RbLi2SbBr6 (R-3)
functional: HSE
calculated minimum direct energy gap: 3.748 eV

gallium titanium oxide GaTiO (P4/nmm, no. 129)
functional: rVV10
calculated energy band gap: 0.00 eV

η-Ti3N2 (R-3m, no. 166)
functional: r²SCAN
enthalpy of formation: -1.68 eV atom⁻¹

chalcopyrite BeGeN2
functional: DFT-LDA
conduction-band effective mass: 0.36 m_e

intermetallic CaPd2Ga3 (P6/mmm, no. 191)
functional: GGA-PBEsol
enthalpy of formation: -0.67 eV atom⁻¹

ScInCu2Se3S (P1, no. 1), in the Cu2InAlSe3S lattice
functional: GGA-PBEsol
remark: without LO-TO splitting
ω_max(Γ): 374 cm-1

WCaSrBaO6 (Cm, no. 8)
functional: r²SCAN
ε_∞ (isotropic average): 4.085
static refractive index n(0) averaged over directions: 2.021

aluminum niobium oxide Al3NbO7 (Cmcm, no. 63)
functional: HSE
calculated energy band gap: 2.65 eV